Calculated properties

## Be4Te3O (P-43m)
r²SCAN+D4 results
V/N: 17.5 Å^3/atom

## TaNb2HfC4 (P3m1)
r²SCAN results
remark: without LO-TO splitting
maximum zone-center phonon frequency (no LO-TO splitting): 620 cm^-1